First-principles data

Crystal & Symmetry & Case & Theory & Remark & Result \\
\hline
BiLi2Rh4Zr & #166 & - & LAK & - & average DOS within approximately ±0.4 eV of the Fermi level 0.309 states/eV per atom \\
CdPb5Te6 & #2 & v_{Te}× (next to 6 Pb), 24-site supercell & hybrid DFT (HSE06) & - & calculated maximum gap around the Fermi energy 0.671 eV; calculated HOMO-LUMO energy gap ΔE_HL 0.237 eV \\
F6HfLi2 & #162 & Hf_{Li}×, 27-site supercell & DFT-PBE & - & total magnetization of the cell 0.999 μB \\
HfO4Zr(010) slab & #7 & 10.1 Å thick & DFT-PBEsol & - & calculated bandgap energy 3.42 eV \\
AlGa3N4(010) slab & #8 & 4.8 Å thick & DFT-PBE & - & electron affinity (EA) 4.16 eV \\
SSb4SeTe4 & #6 & atomically thin sheet, thickness of 2 layers & PBE+D3(BJ) & - & energy of cleavage 0.42 J/m^2 \\
Ni3S2 & - & (10-11)-oriented slab, around 12 angstroms thick, outermost nickel swapped out for aluminum & AM05 & - & calculated bandgap energy 0.00 eV \\
MoS3TeW & - & atomically thin sheet & TPSS & doubtful & VBM depth below vacuum 5.90 eV \\